Computed values

a free-standing HfO$_{2}$ slab (parent phase: tetragonal P42/nmc, orientation: (001), cation layers: 6) (Miller indices referred to a 3.6 × 3.6 × 5.2 Å cell, under +1.5% biaxial strain, clean surfaces) was studied in r²SCAN+rVV10 (remark: the same calculation in HSE06 missed its lab check; it may have no barrier to the lower form; only metastable; the k-mesh can miss a band edge), where its average bulk-referenced IP of the two surfaces equals 8.02 eV.

a free-standing ZrO$_{2}$ slab (parent phase: tetragonal P42/nmc, orientation: (100), cation layers: 8) (Miller indices referred to a 3.6 × 3.6 × 5.2 Å cell, under -3% biaxial strain, clean surfaces) was studied in one-shot HSE06 on r²SCAN+rVV10 orbitals and geometries (remark: not checked against measurements; the film left that phase as it relaxed, and what it became depends on the search; the k-mesh can miss a band edge), where its ionization energy averaged over both surfaces equals 7.14 eV, its electron affinity averaged over both surfaces equals 2.33 eV and its calculated energy gap (counting any surface states) equals 4.81 eV.